{"compound": "TlHo2(AsO4)3", "space_group": "No. 70", "method": "r²SCAN+rVV10", "interband spacing to the next-higher band at the electron band edge [eV]": 0.46, "minimum splitting between the top two valence bands near the VBM [eV]": 0.00, "effective hole mass m_h* along the direction of smallest mass [m_e]": 2.85, "largest principal effective mass of holes [m_e]": 6.59, "depth of the highest opposite-spin valence state below the valence band maximum [eV]": 0.00, "energy separation between the highest and second-highest valence bands at the VBM k-point [eV]": 0.20}
{"compound": "Ra2ZrTaO6", "space_group": "No. 225", "method": "r2SCAN meta-GGA", "cell volume per atom [Å^3/atom]": 14.7}
{"compound": "TiSi15C16", "space_group": "No. 156", "method": "r2SCAN meta-GGA", "net magnetic moment μ [μB per atom]": 0.00}
{"compound": "Ag7NiAl7SiTe16", "space_group": "P2", "method": "HSEsol", "net magnetic moment μ [μB per atom]": 0.03}
{"compound": "PbBiTe2", "space_group": "No. 166", "method": "r²SCAN+rVV10", "calculated density [g/cc]": 8.38, "energy relative to the most stable decomposition products [meV per atom]": 134, "atomisation energy per atom [eV per atom]": 2.89, "DOS at E_F [per eV per atom]": 0.56}
{"compound": "LiSc2Hf4Hg2B12", "space_group": "P-3m1", "system": "(0001) surface", "method": "r2SCAN meta-GGA", "E_vac − E_F [eV]": 4.33}
{"compound": "Ba6Hf5TiO18", "space_group": "Amm2", "method": "r2SCAN meta-GGA", "elastic shear modulus [GPa]": 105, "tensile modulus [GPa]": 259}
{"compound": "HfTa2B2C2", "space_group": "P-6m2", "method": "r2SCAN meta-GGA", "calculated bandgap energy [eV]": 0.00}